First-principles data

Task: estimate the r2SCAN result for NaBi6O4(AsO4)4 (space group P-1).
Answer: net magnetic moment μ 0.0 Bohr magnetons per atom

Task: estimate the r2SCAN+U result for RaSrBiFeO6 (space group F-43m).
Answer: net magnetic moment μ 0.0 Bohr magnetons per atom